Simulation summary

Calculations on a Ga atom (with a share of the trapped electrons; neighbours O at 1.89, 1.90, 1.95 and 2.10 Å; nearest metal Ga at 2.38 Å; 1.45 Å from the defect) at an O vacancy with one H 3.9 Å away (charge -1; as H on metal; the missing O was bonded to 2 Ga and 2 Zn; the metals nearest to the vacant site are Ga at 1.4 Å, Ga at 1.7 Å, Ga at 2.1 Å, Ga at 3.0 Å and Ga at 3.6 Å) in a-GaZnO (Ga:Zn = 5:1) with HSE06 ΔSCF on r2SCAN geometries (remark: not checked against measurements; a learned potential made the glass; metals trap two of the electrons; without the cell's charged background, about 0.2 eV higher per unit of positive charge) yield a core-level Ga 2p binding-energy shift (relative to its element's mean in the defect-free film) of -0.89 eV.
Calculations on a vanadium-on-Hf substitution in monoclinic hafnium oxide (charge -1, spin 1, about C1 symmetry, nucleus: O with 3 Hf at 2.12 to 2.21 Å and 1 V at 2.18 Å, 2.18 Å from the atom with the most spin) with hybrid DFT (HSE06) yield a net p spin on the atom (in its PAW sphere) of -0.002 electrons.
Calculations on an O atom (bonded to 2 In, 1 Ga and 1 Zn; 3.97 Å from the defect) at interstitial H (charge -1; as a hydroxyl; nearest metals Ga at 2.5 Å, Ga at 2.6 Å, Ga at 2.6 Å, In at 2.8 Å and In at 2.8 Å) in amorphous phase of In-Ga-Zn-O with 3:2:1 cation stoichiometry with LAK on r2SCAN geometries (remark: such values missed their lab check; a learned potential made the glass; it may ionize in a larger cell; metals trap two of the electrons, and in HSE06 such forms are almost never as stable as charge +1; includes a lasting rearrangement of the glass; the sign means little, as η is near 1) yield a quadrupole coupling C_Q of ¹⁷O of 2.45 MHz.
Calculations on the CF3/Rh(100) adsorption system with optB88-vdW//rev-vdW-DF2 (remark: the same calculation in rev-vdW-DF2 missed its lab check) yield a formation energy (against HF(g), CH4(g) and H2(g)) of 1.94 eV.
Calculations on Al on Si's site next to S on O's site in alpha-quartz SiO2 [P3221] (charge +3) with DFT (r2SCAN) yield a Bader charge of O (one atom 1.3 Å from the defect's centre) of -1.38 e, a Bader charge of O (one atom 1.7 Å from the defect's centre) of -1.35 e, a Bader charge of O (one atom 2.1 Å from the defect's centre) of -1.60 e, a Bader charge of Si (one atom 3.0 Å from the defect's centre) of 3.22 e, a Bader charge of Si (one atom 3.2 Å from the defect's centre) of 3.22 e and a Bader charge of Si (one atom 3.3 Å from the defect's centre) of 3.10 e.
Calculations on the product complex of the gas-phase reaction Ru(dmpd)2 + SiH(NH2)3 → RuH(dmpd) + Si(NH2)3(CH(C(CH2)(CH3))2) (singlet; second reactant: a molecular model of a hydride on nitride; surface modeled: silicon nitride; dmpd: 2,4-dimethylpentadienyl) with PW6B95-D3(BJ)//ωB97X-D3(BJ) (remark: not checked against measurements) yield an enthalpy at 298 K relative to the separated reactants of 9.7 kJ/mol.
With r2SCAN+rVV10, we obtain for tetragonal (P42/nmc) HfO2 with La on 3.12% of the cation sites and P on 3.12% of the cation sites (stress-free, one quasi-random Hf30LaPO64 cell) (remark: the tetragonal cell is distorted, and is tetragonal only on average) a volume per cation site of 33.40 Å³.
Calculations on the reaction Si-H* + Cu(dmap)2 → Si-Cu(dmap)* + Hdmap (ligand exchange on a hydrogen-ended surface; dmap = 1-dimethylamino-2-propoxo) on Si(100)-2×1 with both atoms of every dimer capped by a single H (1.18 nm² supercell) with rev-vdW-DF2//r2SCAN+rVV10 (remark: not checked against measurements; a lower path may exist; crowded by its periodic images; the saddle may be that of another motion) yield an activation barrier (from the adsorbed state) of 0.54 eV, a transition-state energy (relative to the separated reactants) of -0.12 eV and a reverse barrier (from the adsorbed products) of 0.58 eV.
Calculations on thermal ALD of Ir on Ir(111) from Ir(Me-amd)(CO)2, then H2O (doses: 10 Pa for 2 s then 100 Pa for 10 s, with 5 s purges, Me-amd: N,N'-dimethylacetamidinate) with a mean-field microkinetic model on optB88-vdW//rev-vdW-DF2 (worse than guessing on published processes) (remark: this model missed its lab check; the model has no sink for the precursor's carbon, so any that stays limits growth; no growth of Ir, with solid C favoured; that may be false, as this functional puts deposition too far uphill; not yet steady) yield a net Ir growth per cycle (100 °C) of 0.040 atoms/nm².
With r2SCAN+rVV10, we obtain for regular network Zn-O bond near the interface of a-InGaZn4O7 with an a-HfO2 overlayer (1.9 Å into the amorphous InGaZn4O7 from interface 2, total charge 0, reaction: Zn-O + H2O → Zn-OH + H-O) (remark: one path at one site in one model; the top is that of the reactants' approach, before the bond breaks; not checked against measurements) an energy of the transition state relative to the neutral site alone and H2O in the gas of 0.00 eV.
Calculations on a B-on-C substitution next to a Cl-on-C substitution in 4H-silicon carbide (lowest formation energy configuration for each q) with DFT (r2SCAN) (remark: not checked against measurements) yield a relaxation volume (charge +2, Fermi level at the valence band top) of 15.4 Å³, a relaxation volume (charge +2, Fermi level at the conduction band bottom) of 16.1 Å³, a slope of the formation energy with tensile biaxial strain in the (001) plane (charge +2, Fermi level at the valence band top) of -484 meV/%, a slope of the formation energy with tensile strain under uniaxial stress along [100] (charge +2, Fermi level at the valence band top, minimum over orientations) of -194 meV/% and a slope of the formation energy with tensile strain under uniaxial stress along [100] (charge +2, Fermi level at the valence band top, maximum over orientations) of -192 meV/%.
With r2SCAN+rVV10//rev-vdW-DF2, we obtain for bromine transfer from adsorbed SiBr2I2 to the Si-terminated HfSi(210) surface (b < c < a setting) to form adsorbed SiBrI2 (remark: the same calculation in rev-vdW-DF2 missed its lab check; an adsorbate has partly split; it probably has a faster way to split) an activation barrier from the adsorbed reactant of 0.19 eV.
Calculations on Na on Zn's site next to a vacancy of Zn in zinc-blende ZnS [F-43m] (in its lowest form at each charge) with hybrid DFT (HSE06) (remark: the pair may not be bound; an unsure charge correction; not checked against measurements) yield a relaxation volume (charge -3, Fermi level at the valence band top) of 6.7 Å³ and a relaxation volume (charge -3, Fermi level at the conduction band bottom) of -23.7 Å³.
Calculations on the reaction Si2Cl6* → SiCl2SiCl3* + Cl* on Co/Si-terminated CoSi(100) precovered with 1.9 (EtCp) per nm² (1.56 nm² cell) with RPBE//rev-vdW-DF2 yield an energy of the transition state relative to the gas-phase reactant of 0.72 eV.
With RPBE, we obtain for a stepped V(110) surface with a single Pt adatom at a close-packed step (remark: the same calculation in r2SCAN+rVV10 missed its lab check on metal adatoms; the program warned about an electronic state) an adsorption energy at the step's foot, from the free atom (negative if bound) of -6.639 eV.
Calculations on an F atom (bonded to Ti; one of 2 alike) of intact adsorbed TiF4 on O-precovered Ru(0001) (0.25 ML, hcp sites, 2×2) (coverage 0.99 × 10¹⁴ cm⁻²) with RPBE ΔSCF on r2SCAN+rVV10 geometries (remark: not checked against measurements; a bond of the surface opens) yield a core-level F 1s binding-energy shift (relative to F bonded to Ti in gaseous TiF4, after adding the adsorbate-free surface's work function) of -4.09 eV.
With RPBE//r2SCAN+rVV10, we obtain for the etch step (*C)2(*CH)CH + H(g) → (*C)(*CH)CH2 + *C• (H• breaking the C-C back bond) on diamond(100)-(2×1), with one H on each dimer atom (1.01 nm² cell) (remark: not checked against measurements) an adsorption energy before reaction (negative if bound) of 0.08 eV and a reaction energy (from the separated reactants to the product) of 0.82 eV.
Calculations on a single Sb adatom on Cu(110) with DFT (PBEsol) (remark: the same calculation in r2SCAN+rVV10 missed its lab check on barriers) yield a hopping diffusion barrier in the easiest direction of 0.337 eV, a hopping diffusion barrier in the second easiest direction of 1.536 eV and a barrier for exchange with a surface atom of 0.518 eV.
With RPBE//r2SCAN+rVV10, we obtain for the reaction N-H* + SiH3Cl → N-SiH3* + HCl (first ligand exchange) on NH2/NH-terminated β-Si3N4(0001) (6.0 and 6.0 nm⁻², respectively) (cell area 1.50 nm²) (remark: not checked against measurements) an adsorption energy before reaction (negative if bound) of 0.35 eV, a reaction energy (from the separated reactants to the separated products) of 0.50 eV, a reaction energy (from the separated reactants to the adsorbed products, before desorption) of 0.93 eV and a desorption energy of the gaseous product of -0.43 eV.
With DD-r2SCAN, we obtain for a Sr-on-Zr substitution in monoclinic zirconia (total spin moment of 1 μB in the -1 charge state and 0 μB in the -2 charge state) (remark: one charge is never the lowest (negative U)) a transition level above valence band (-1/-2) of 1.46 eV and a transition level below conduction band (-1/-2) of 4.55 eV.
With LAK on r2SCAN geometries, we obtain for BAs (F-43m) with Si on 6.25% of the B sites (2.3×10²¹ cm⁻³) (periodic array of neutral dopants, at the undoped r2SCAN lattice, no spin-orbit coupling) (remark: not checked against measurements) a Fermi level above the conduction band edge (undoped host with as many electrons in jellium) of 0.437 eV.
Calculations on Al(CH3CH(CH2)CH3)2(Me-amd) adsorbed on Al/Cu-terminated θ-CuAl2(101) (Me-amd: N,N'-dimethylacetamidinate) with optB88-vdW//rev-vdW-DF2 (remark: the same calculation in rev-vdW-DF2 missed its lab check on binding energies) yield a harmonic free energy of adsorption at 10 Pa (200 °C) of -0.13 eV, a harmonic free energy of adsorption at 10 Pa (300 °C) of 0.19 eV and a harmonic free energy of adsorption at 10 Pa (400 °C) of 0.52 eV.
With LAK on r2SCAN geometries, we obtain for a Zn atom (bonded to 4 O at 1.90 to 2.03 Å) (the higher in coupling of 2 such) in amorphous In-Zn oxide (In:Zn = 1:1) (defect-free, quenched sample 5) (remark: such values missed their lab check; a learned potential made the glass) a quadrupole coupling C_Q of ⁶⁷Zn of 23.8 MHz.
Calculations on interstitial Pt in θ-Al2O3 [C2/m] (in the lowest form on its migration path) with hybrid DFT (HSE06) (remark: not checked against measurements) yield a relaxation volume (charge 0) of 19.3 Å³.